Computed values

At the r2SCAN+SOC level, Cd substituting for Zn (site 1 of 5) in IrZn15 (space group P-6m2) (1 in 45) shows a DOS near EF (about ±0.4 eV) of 0.223 states/eV per atom.
According to r2SCAN, the Ge(Ga) defect in defect stannite ZnGa2Se4 (space group I-42m) (1 in 10) has a unit-cell edge length a of 5.488 Å, a c-axis length of 11.28 Å, an average distance from the dopant site to its 4 nearest neighbors of 2.548 Å and a volume change per atom of 0.925 %.